DFT results

- Sb4Te3 [R-3m]: r2SCAN+D4 heat of formation -0.09 eV/atom